With r²SCAN with spin-orbit coupling, we obtain for La7BiO12 in #148 a share of Rashba's pattern in the conduction edge's spins in r2SCAN of 0.00 % and a valley splitting of the valence edge in r2SCAN of 0.000 meV. With r²SCAN+rVV10, we obtain for LiIr4Bi12 in #204 a bulk modulus of 88 GPa.